DFT results

GW (G0W0 from r²SCAN) gives CdAgCsS2 (space group No. 119) an onset of strong absorption (10 per μm) of 3.401 eV, a reflectance at 589 nm of 16.86 %, a refractive index at 589 nm of 2.393, an extinction coefficient at 589 nm of 0.003, a refractive index at 193 nm of 2.421 and an extinction coefficient at 193 nm of 1.098. hybrid DFT (HSE06) predicts that LaPbNaBr6 (space group No. 143) has a computed smallest direct gap of 4.609 eV. PET-OMAD-S (machine-learned potential) gives CaMgSb2 (space group I4/mmm) a shear modulus (Hill average) of 29.22 GPa, a Young's modulus (Hill average) of 69.41 GPa, an elastic constant C11 of 89.89 GPa, an elastic constant C12 of 27.77 GPa, an elastic constant C13 of 13.47 GPa and an elastic constant C33 of 56.97 GPa. HSE06+D3 gives C8H12S4 (space group No. 2) (pressure: 1.5 GPa) a longest distance from S to its first shell of neighbours of 1.608 Å and a change in volume of -11.47 %. optPBE-vdW predicts that NiCu2Co2 (space group No. 2) (P-1 configuration, 50% heteroatomic pairs) has a density of states within about 0.4 eV of the Fermi level of 1.096 states/eV per atom, a spin polarisation near the Fermi level of -60.87 % and a largest spin moment on one atom of 1.526 μB. SOGGA11 gives NbTiC (space group No. 156) (P3m1 configuration, 25% heteroatomic pairs) a density of states within about 0.4 eV of the Fermi level of 0.812 states/eV per atom and an energy relative to the P-3m1 order with 12% unlike pairs of 11.54 meV/atom. DFT (r2SCAN) gives Al4RhCoIr (space group No. 38) ((001) plane strained biaxially by +1%) a lattice constant a of 4.188 Å, a lattice constant b of 5.753 Å, a lattice constant c of 8.310 Å, a density of 7.663 g/cm³, a mean distance to the nearest neighbour of 2.515 Å and a shortest distance from Al to its first shell of neighbours of 2.505 Å. r²SCAN+rVV10 predicts that BiScS3 (space group No. 161) (remark: doubtful: it includes the strain energy of another functional's geometry) has a formation energy of -1.35 eV per atom. hybrid DFT (HSE06) gives Cs2ThBr6 (space group Fm-3m) (remark: doubtful) a hole mass (harmonic mean over directions) of 1.737 m_e. DFT-LDA gives NbSeS (space group No. 156) (remark: doubtful: it includes the strain energy of another functional's geometry) an energy relative to the P-3m1 order with 25% unlike pairs of -2.963 meV/atom. DFT (PBEsol) gives Ga8Pt3Pd (space group No. 221) a reflectance at 589 nm of 60.07 %, an extinction coefficient at 589 nm of 2.645 and an extinction coefficient at 193 nm of 1.742. DFT (PBEsol) gives BiTaSrO6 (space group No. 149) (remark: doubtful) a hole mass (harmonic mean over directions) of 5.200 m_e. r²SCAN+D3(BJ) gives VTi3C2P2 (space group No. 164) (+3.6% [0001] uniaxial strain) a computed band gap of 0.00 eV. OFR2 gives GaPt2Fe (space group No. 139) (+2% [001] uniaxial strain) a net magnetic moment of 0.84 μB per atom. DFT-LDA predicts that FePS4 (space group No. 12) (at the lattice parameters of FePSe4) has a density of states within about 0.2 eV of the Fermi level of 0.544 states/eV per atom, a spin polarisation near the Fermi level of -93.00 % and a largest spin moment on one atom of 1.037 μB. DFT-LDA gives GaNi9Sc2 (space group No. 123) (remark: doubtful) a formation energy of -0.41 eV per atom. DFT (PBEsol) predicts that CsErCdTe3 (space group Cmcm) has a longest distance from Cd to its first shell of neighbours of 2.837 Å. DFT (r2SCAN) predicts that wurtzite zinc selenide (initial structure: wurtzite) has a formation energy of -0.84 eV per atom. Experimentally, ZnSe (F-43m) has a formation enthalpy of -163.2 kJ/mol, or -0.8457 eV/atom (298 K). PET-OMat-S (machine-learned potential) predicts that Ga4Se3S2 (space group No. 12) has a lowest optical phonon at the zone centre (negative if imaginary) of 25.30 cm⁻¹. DFT (PBEsol) predicts that InCuHf (space group No. 189) ((0001) plane strained biaxially by +1.5%) has a volume of 17.8 Å³ per atom. HSE06+D3(BJ) gives C6H12Te2 (space group No. 2) a computed smallest direct gap of 1.824 eV and a hole mass (harmonic mean over directions) of 1.776 m_e. r²SCAN+rVV10 predicts that MnN2Se2 (space group No. 164) ((0001) plane strained biaxially by +3%) has a largest spin moment on one atom of 3.426 μB, an energy relative to the unstrained cell of 7.619 meV/atom and a mean in-plane stress, positive in tension of 2.022 GPa. evGW0@PBEsol predicts that WMoZrO8 (space group No. 8) has a computed smallest direct gap of 4.996 eV. WC predicts that LaSH (space group P-6m2) has a volume of 17.7 Å³ per atom. DFT (r2SCAN) predicts that CdAgSbS4 (space group No. 5) (C2 site ordering) has a formation energy of -0.16 eV per atom. PET-OMAD-S (machine-learned potential) gives Ba2PbBr3I3 (space group P-62m) a volume of 34.0 Å³ per atom. LAK gives IrCo3Si8 (space group Cmmm) (remark: doubtful: it includes the strain energy of another functional's geometry) a formation energy of -0.24 eV per atom. DD-r²SCANH gives CoSi4O10 (space group No. 130) a computed band gap of 3.96 eV. r²SCAN+D4 predicts that C10H4As2S2 (space group No. 14) has a formation energy of 0.34 eV per atom. DFT (r2SCAN) predicts that parawollastonite-type cadmium metasilicate (+1% [010] uniaxial strain) (remark: doubtful) has a hole mass (harmonic mean over directions) of 3.272 m_e. DFT-LDA predicts that CoUP2 (space group No. 129) (+3% [001] uniaxial strain) (remark: doubtful) has a volume of 14.8 Å³ per atom. HSE06+BSE predicts that COTe (space group R3m) has a binding energy of the lowest direct exciton of 2.807 eV and an energy of the lowest bright exciton of 3.313 eV.